BMoSiW (P3m1); PET-MAD-S 1.6 (machine-learned potential); volume: 13 Å^3/atom